Computed values

## amorphous InGaZnO4 generated with a cooling rate of 270 K/ps, Zn atom (bonded to 4 O; 3.03 Å from the defect) at interstitial H (charge +1; as a hydroxyl; nearest metals In at 2.4 Å, In at 2.6 Å, Zn at 2.8 Å, Zn at 2.8 Å and Ga at 2.8 Å)
DFT (r2SCAN) results
remark: such values missed their lab check; a learned potential made the glass
⁶⁷Zn C_Q: 24.6 MHz
η (EFG): 0.72